Calculated properties

Formula, Space group, Case, Method, Remark, Result, experiment
InPb₂ReO₆, Fm-3m, -, SevenNet-l3i5 (machine-learned potential), -, volume 14.0 Å³ per atom, -
ZnSnO₂, P4mm, at a pressure of 1 GPa, DFT-LDA, -, volume 15.4 Å³ per atom, -
BiSbTe₃, -, nanosheet, rev-vdW-DF2, -, ionization energy 5.24 eV, -
B2 NiAl, Pm-3m, -, DFT-LDA, -, elastic constant C44 134.8 GPa, "C44 = 112 GPa (B2, single crystal, 298 K)"
TaVC₂, P-6m2, uniaxial strain ∥ [0001]: +2%, DFT (PBE), -, volume 10.2 Å³ per atom, -
HgZnSb, P4/nmm, in the unit cell of NaZnSb, DFT (PBE), -, lowest optical phonon at the zone centre (negative if imaginary) -45.92 cm⁻¹, -
CuAu-ordered GaP₀.₅As₀.₅, -, -, GFN1-xTB (tight binding), -, volume 23.2 Å³ per atom, -
hcp Ni, -, "biaxial ε∥ = +1.5%, (0001) plane", EAM (force field), without LO-TO splitting, highest zone-center phonon 329 cm⁻¹, -